Simulation summary

optB86b-vdW on r2SCAN geometries run on cubic HfC in Fm-3m, cubic, dissolved Rh, element-rich limits at μ_i = μ_i(pure element) or where a vacancy formation energy reaches zero, other compounds neglected (remark: the same calculation in r2SCAN missed its lab check) finished: Q (V_C mechanism, equilibrium, Hf-rich, from the most stable site) = 2.87 eV, activation energy for C-vacancy-mediated diffusion at equilibrium under C-rich conditions, referenced to the most stable site = 6.81 eV
PBEsol on r2SCAN geometries run on hexagonal WC in P-6m2, hexagonal, dissolved Ir, element-rich limits at μ_i = μ_i(pure element) or where a vacancy formation energy reaches zero, other compounds neglected (remark: the same calculation in r2SCAN missed its lab check; this route is in doubt) finished: Q (V_C mechanism, equilibrium, W-rich, from the most stable site) = 10.44 eV, activation energy for C-vacancy-mediated diffusion at equilibrium under C-rich conditions, referenced to the most stable site = 11.91 eV
r2SCAN run on cubic TaC in Fm-3m, cubic, dissolved Be, element-rich limits at μ_i = μ_i(pure element) or where a vacancy formation energy reaches zero, other compounds neglected (remark: this method missed its lab check) finished: Q (V_C mechanism, equilibrium, Ta-rich, from the most stable site) = 2.76 eV, activation energy for C-vacancy-mediated diffusion at equilibrium under C-rich conditions, referenced to the most stable site = 4.14 eV
RPBE on r2SCAN geometries run on hexagonal MoC in P-6m2, hexagonal, dissolved Ag, element-rich limits at μ_i = μ_i(pure element) or where a vacancy formation energy reaches zero, other compounds neglected (remark: the same calculation in r2SCAN missed its lab check; this route is in doubt) finished: Q (V_C mechanism, equilibrium, Mo-rich, from the most stable site) = 6.73 eV, activation energy for C-vacancy-mediated diffusion at equilibrium under C-rich conditions, referenced to the most stable site = 7.84 eV
PBEsol on r2SCAN geometries run on cubic ZrC in Fm-3m, cubic, dissolved Cd, element-rich limits at μ_i = μ_i(pure element) or where a vacancy formation energy reaches zero, other compounds neglected (remark: the same calculation in r2SCAN missed its lab check) finished: Q (V_C mechanism, equilibrium, Zr-rich, from the most stable site) = 3.15 eV, activation energy for C-vacancy-mediated diffusion at equilibrium under C-rich conditions, referenced to the most stable site = 4.11 eV